Computed values

Calculations on the reaction Cu(Me-amd)* → Cu* + Me-amd* on Al/Cu-terminated θ-CuAl2(101) (Me-amd: N,N'-dimethylacetamidinate) with optB88-vdW//rev-vdW-DF2 (remark: the same calculation in rev-vdW-DF2 missed its lab check) yield an activation barrier from the adsorbed reactant of 0.36 eV and an energy of the transition state relative to the gas-phase reactant of -4.41 eV.
With HSE06 on r²SCAN geometries, we obtain for an O atom (bonded to 3 In; 2.91 Å from the defect) at an O vacancy holding one H (charge +1; as H on metal; the missing O was bonded to 4 In; nearest metals In at 2.1 Å, In at 2.2 Å, In at 2.3 Å, In at 2.8 Å and In at 3.8 Å) in amorphous In-Ga-Zn oxide (In:Ga:Zn = 4:1:1) (remark: such values missed their lab check; a learned potential made the glass) a quadrupole coupling C_Q of ¹⁷O of 5.16 MHz.
With r²SCAN+rVV10, we obtain for the band of the rock of CH3 bonded to C (mixed with the twist of CH2 bonded to C and two Rh; the 3rd highest in wavenumber of 3 such; one mode per cell) at the reacting site before the step Et* + H* → C2H6 (earlier: C2H6 dissociates at a bond to H) on bare Rh(111) (1.0 nm² cell) a share of the named motion in the band of 47 %.
Calculations on the aqueous cleavage of the Si-N bond of SiF3-N(SiH3)2 (a cluster model of silicon nitride) by H3PO4 (no further explicit waters, etchant at 1 mol/L, associative path) with LC-ωPBE-D3(BJ)/SMD//B3LYP-D4 (remark: this method missed its lab check) yield a Gibbs energy of the product complex relative to the separated reactants (25 °C) of -0.1 kJ/mol.
Calculations on the Se-substituted N dangling bond (three Ga back-bonds) near the Si3N4/polar GaN interface (1.0 Å into the GaN from its (000-1) nitrogen-face interface with Si3N4 (interface 2)) with r2SCAN meta-GGA (remark: one site in one model; the same calculation in HSE06 missed its lab check) yield a transition level above valence band of GaN (+2/+1) of 0.18 eV and a transition level above valence band of GaN (+1/0) of 0.56 eV.
With PBEsol ΔSCF on r²SCAN+rVV10 geometries, we obtain for a C atom (in CH2O2; bonded to H and 2 O, and to Si of the surface) of reacted HCOOH (inserted into a surface Si-Si bond) on F-terminated Si(100)-(2×1) (one F per dimer atom) (surface concentration Γ = 0.85 nm⁻²) (remark: not checked against measurements; other products may be lower) a core-level C 1s binding-energy shift (relative to C bonded to H and 2 O in gaseous HCOOH) of -2.21 eV.
With r²SCAN ΔSCF on r²SCAN+rVV10 geometries, we obtain for an F atom (bonded to Zr of the surface) of reacted ClF3 (split into ClF (on O and Zr) and 2 × F (on Zr)) on clean monoclinic ZrO2(-111) slab (surface concentration Γ = 0.75 nm⁻²) (remark: not checked against measurements; other products may be lower) a core-level F 1s binding-energy shift (relative to F bonded to Cl in gaseous ClF3, a mean over 3 such atoms) of -4.48 eV, an initial-state part of the F 1s shift (relative to F bonded to Cl in gaseous ClF3, a mean over 3 such atoms) of -3.13 eV and a final-state (screening) part of the F 1s shift (relative to F bonded to Cl in gaseous ClF3, a mean over 3 such atoms) of -1.35 eV.
Calculations on cubic AlN (#216) (under uniaxial tension along [100], all other stress components relaxed) with r2SCAN meta-GGA yield a transverse strain (along [010], at 1% tensile strain) of -0.3 %, a transverse strain (along [010], at 2.5% tensile strain) of -0.8 %, a transverse strain (along [010], at 5% tensile strain) of -1.5 %, a transverse strain (along [010], at 7.5% tensile strain) of -2.2 %, a transverse strain (along [010], at 10% tensile strain) of -2.8 % and a transverse strain (along [010], at 12.5% tensile strain) of -3.2 %.
With LC-ωPBE-D3(BJ)/SMD//B3LYP-D4, we obtain for aqueous-phase rupture of the Si–O linkage by the HF/H3O⁺ pair in zirconium silicate modeled as the cluster SiF3-OZr(OH)3 (associative reaction path, 1 M etchant as a preformed complex, 3 added explicit waters) (remark: this method missed its lab check; includes the metal's uptake of water; the metal may hold too few waters; forms with a further bridge, which can be much lower, were left out) a Gibbs energy of the reactant complex relative to the separated reactants (25 °C) of -61.6 kJ/mol, a Gibbs energy of the first transition state relative to the separated reactants (Si-F forms and H transfer, 25 °C) of -47.7 kJ/mol, a Gibbs energy of the first intermediate relative to the separated reactants (adduct, 25 °C) of -79.1 kJ/mol, a Gibbs energy of the second transition state relative to the separated reactants (H transfer, 25 °C) of -49.7 kJ/mol, a Gibbs energy of the second intermediate relative to the separated reactants (adduct, 25 °C) of -60.8 kJ/mol and a Gibbs energy of the third transition state relative to the separated reactants (Si-O forms, 25 °C) of -48.2 kJ/mol.
Calculations on the reaction Si-O + CH3OH → Si-OCH3 + H-O of one molecule with one Si-O bond in amorphous SiO2 with one OH group per six Si atoms (Si36O75H6 model) (in the final state of the reaction at Si in 4-fold O coordination, cleaving a typical 1.62 Å bond to O that linked 2 Si at an angle of 128°) with r²SCAN+rVV10 (remark: the glass is a bond-switching model) yield a distance from the attacked Si to the leaving O of 3.12 Å, a distance from the attacked Si to the molecule's O of 1.62 Å, a distance from the molecule's O to the transferred H of 3.58 Å and a distance from the leaving O to the transferred H of 0.97 Å.
With HSE06-D3//r²SCAN+rVV10, we obtain for hexafluorobutadiene adsorbed on bare MgO(100) (not dissociated, surface concentration 0.71E14 cm-2) (remark: not checked against measurements; at best metastable, as a reacted form is lower in r2SCAN+rVV10) an adsorption energy (negative if bound) of -1.08 eV.
Calculations on Sn on Si's site next to Sn on Si's site in alpha-quartz SiO2 (P3221) (charge -1, spin 1/2, about C1 symmetry, nucleus: Si with 4 O at 1.59 to 1.62 Å, 4.89 Å from the atom with the most spin) with r²SCAN on HSE06 geometries (remark: a lower, rearranged state exists; the isotropic part lacks core polarization) yield an isotropic ²⁹Si hyperfine coupling a of -24.0 MHz and an axial ²⁹Si hyperfine coupling b (A∥ = a + 2b) of -1.45 MHz.
Calculations on OH* + * → H* + O* on Si/Ti-terminated Ti5Si3(0001), with * a surface site with harmonic transition-state theory on rev-vdW-DF2 (remark: this method missed its lab check on barriers; the program warned about an electronic state) yield a log10 of the forward rate constant in s⁻¹ (200 °C) of 9.0, a log10 of the forward rate constant in s⁻¹ (300 °C) of 9.7 and a log10 of the forward rate constant in s⁻¹ (400 °C) of 10.2.
Calculations on the complex formed by Ga replacing Si and F replacing C in 4H-SiC (lowest-energy configuration for each charge state) with HSE06 hybrid DFT (remark: not checked against measurements) yield a lowest principal value of the elastic dipole (positive if it expands the crystal) (charge +2, Fermi level at the valence band top) of 6.7 eV, a middle principal value of the elastic dipole (positive if it expands the crystal) (charge +2, Fermi level at the valence band top) of 12.2 eV and a highest principal value of the elastic dipole (positive if it expands the crystal) (charge +2, Fermi level at the valence band top) of 13.1 eV.
Calculations on the complex formed by an O interstitial and Ge replacing Y in C-type Y2O3 (charge 0, spin 1/2, on the Y site with 6 O at a mean 2.28 Å, about C1 symmetry, nucleus: O with 4 Y at 2.24 to 2.38 Å and 1 O at 2.56 Å, 2.56 Å from the atom with the most spin) with PBEsol on HSE06 geometries (remark: this charge is never the stable one) yield an isotropic ¹⁷O hyperfine coupling a of -11.6 MHz, an axial ¹⁷O hyperfine coupling b (A∥ = a + 2b) of -9.77 MHz, a quadrupole coupling eQVzz/h of ¹⁷O of -1.33 MHz and a net spin on the atom (in its Voronoi cell) of 0.060 electrons.
With PBEsol ΔSCF on r²SCAN geometries, we obtain for the complex formed by an O vacancy and Sc replacing Hf in monoclinic HfO2 (charge -1, on the O site with 4 Hf at 2.14 to 2.25 Å, atom: Sc with 6 O at 2.06 to 2.31 Å, part of the defect) (remark: such values missed their lab check, which had only other elements) a core-level Sc 2p binding-energy shift (relative to Sc on Hf's site at charge -1) of -0.72 eV.